Simulation summary

We ran PBEsol ΔSCF on r²SCAN+rVV10 geometries on a surface Ni atom (bonded to 4 Si, and to 2 C of the adsorbate; 0.3 Å above the adsorbate-free surface's top heavy atom) beside intact adsorbed thiophene on bare NiSi(010), in the setting Pnma, whose b is the shortest axis (coverage 0.89 per nm²) (remark: its lab check passed, but had no case like this; the thin slab distorts; the surface is metastable, as it has a lower form; its calibration, in a metal, may not carry over) and found that its Ni 2p3/2 BE (vs. EF, one-point calibration to experiment) is 853.19 eV.
When a surface Ni atom (bonded to H, 6 Al and 4 Ni, and to Si of the adsorbate; level with the adsorbate-free surface's top heavy atom; one of 2 alike) beside reacted trisilylamine (split into H7NSi3 (on Al and Ni) and 2 × H (on Ni)) on clean NiAl(110) surface (surface concentration Γ = 1.08 nm⁻²) is calculated with PBEsol ΔSCF on r²SCAN+rVV10 geometries (remark: its lab check passed, but had no case like this; other products may be lower), the Ni 2p3/2 BE (vs. EF, one-point calibration to experiment) is 853.10 eV and the EB(Ni 2p3/2) − EB(substrate Ni 2p3/2) is 0.23 eV.